Calculated properties

crystal  symmetry  system  theory  average DOS within approximately ±0.2 eV of the Fermi level [states/eV per atom]  spin polarization near EF [%]  maximum local spin moment [μ_B]
Fe2CoNi  I-4m2, tetragonal  (100) surface, 5.2 Å thick  GGA-PBEsol  1.088  -65.58  2.868